Calculated properties

- La10Ga5Br4 in I4/mcm: r2SCAN+rVV10 bulk modulus 47 GPa
- Ag5Al4 in P-1, No. 2: r²SCAN bulk modulus 106 GPa
- Ca2MgPd3Sb4 in P-4m2, No. 115: r²SCAN bulk modulus 76 GPa
- ZrCoRu2B in P4/mmm: r²SCAN bulk modulus 224 GPa
- Ca2Pt3AgSi4 in P-4m2, No. 115: r²SCAN bulk modulus 128 GPa
- ordered Hf0.75Ti0.25O2 in P-1, No. 2: r²SCAN bulk modulus 191 GPa
- HfZr3P4 in P3m1: r²SCAN bulk modulus 144 GPa
- AlNSBr3 in P21/c, No. 14: r2SCAN+rVV10 bulk modulus 14 GPa